DFT results

HfTiNb4O8N4 (space group C2/m), (130) surface; r²SCAN; surface energy: 0.80 J/m²
cubic NiP2 (space group Pa-3), temperature: 600, bands: hse06, doping: 21; r2SCAN's bands fitted to HSE06's (with spin-orbit coupling); band gap of the bands used, in HSE06 with spin-orbit coupling, negative for an overlap: -0.03 eV
hexagonal CuSnNb₃S₆ (space group P6₃); HSE06; theoretical least direct gap: 0.90 eV
monoclinic LaSn₃P₃ (space group C2/m); HSE06; theoretical band gap: 0.00 eV
Na7CN2 (space group R-3m); r²SCAN; spin polarisation of the current, negative for the minority spin: 0.00 %; lowest plasma frequency of any direction: 0.08 eV; highest plasma frequency of any direction: 5.00 eV; resistivity times mean free path: 26.1 10⁻¹⁶ Ω m²; resistivity times mean free path, along the best axis: 17.4 10⁻¹⁶ Ω m²; root-mean-square Fermi velocity: 8.57 10⁵ m/s
rhombohedral Sn₂SbTe₂ (space group R3m); r2SCAN+rVV10; formation energy: -0.21 eV per atom
BaCdTe2 (space group P21/c); HSE06; volume: 40.3 Å³ per atom
rhombohedral W₃N₂ (space group R-3m); r²SCAN; shear modulus: 179 GPa; Young's modulus: 465 GPa